Calculated properties

InIrTi2 [No. 123] by r2SCAN -> unsigned quadrupole coupling constant (QCC) of Ir 92.3 MHz, highest Ir NQR frequency 46.1 MHz
RuPSe [No. 14], vacant P site by DD-RSH-CAM (remark: further charges may be stable) -> acceptor level (0/-) above Ev 0.31 eV, acceptor level (0/-) below Ec 0.32 eV, double acceptor level (-/2-) above Ev 0.54 eV, double acceptor level (-/2-) below Ec 0.09 eV
Au4VHf [No. 123] by r²SCAN+SOC -> MAE per unit volume 0.21 MJ/m³, magnetocrystalline anisotropy energy 0.14 meV per magnetic atom
IrGaCaO6 [No. 163] by r2SCAN -> Vzz(Ir) 9.17 ×10²¹ V/m², asymmetry parameter of the electric field gradient at Ir 0.55, unsigned quadrupole coupling constant (QCC) of Ir 181 MHz, highest Ir NQR frequency 94.9 MHz
AuFeY2C [No. 123], 197Au Mössbauer effect by r2SCAN -> ΔEQ(Au) 0.22 mm/s, Vzz(Au) 2.11 ×10²¹ V/m², asymmetry parameter of the electric field gradient at Au 0.00
AgZnPO4 [P21], Mn on Zn's site, site 2a at 0.06 0.69 0.67, in equilibrium with the phases into which the crystal would decompose by r²SCAN with HSE06 band edges (remark: further charges may be stable) -> formation energy with the Fermi level at midgap 0.78 eV
Na4Tb3PuS8 [R-3m] by r2SCAN (remark: 4f levels left out) -> formation energy E_f calculated with spin–orbit coupling (SOC) -2.083 eV per atom
orthorhombic NiPrO3 by r2SCAN -> magnon stiffness 463 meV Å², exchange stiffness constant 3.3 pJ/m
Pb3ZrTi2O9 [Cm], Nb on Zr's site, in the growth that favours it most by r²SCAN with HSE06 band edges (remark: further charges may be stable) -> formation energy in the +1 charge state with the Fermi level at the valence band maximum -2.13 eV, formation energy in the 0 charge state with the Fermi level at the valence band maximum 0.70 eV
MgAuAl4Ge2 [R-3m] by r2SCAN -> unsigned quadrupole coupling constant (QCC) of Au 47.9 MHz, highest Au NQR frequency 24.0 MHz
SnAlSbO6 [No. 163], Nb at the Sn position by DD-RSH-CAM (remark: further charges may be stable) -> donor level (+/0) below Ec 0.76 eV
VFeKS3 [No. 11] by r²SCAN shifted to the HSE06 gap -> static refractive index n(0) 2.67, high-frequency dielectric constant 7.21, refractive index at 589 nm 3.19, long-wavelength birefringence 0.718, Δn(589 nm) 1.601, E_onset (direct absorption, α = 1/μm) 1.76 eV
Pd2Cr3 [No. 12] by r2SCAN -> maximum local spin magnetic moment μ_spin within a sphere 3.14 μ_B
SnGa2Ba2 [No. 12] by r2SCAN -> asymmetry parameter of the electric field gradient at Sn 0.09
AlMnHf [No. 74] by r²SCAN+SOC -> mL(Mn) with the spin axis along [0 1 −0.53] -0.015 μ_B, mL(Mn) with the spin axis along [0 1 0.96] -0.025 μ_B
Ti3AtCl7 [No. 1] by r²SCAN+U+rVV10 -> V/N 26.7 A^3/atom